Calculated properties

RPA@r2SCAN predicts that Zn2TiSnO6 (R3) (remark: doubtful: it includes the strain energy of another functional's geometry) has a formation energy of -2.2 eV per atom.

HSE12 predicts that the (110) surface plane of Cs2AgRhF6 (Fm-3m) (6.2 Å film) has a calculated smallest direct gap of 3.871 eV.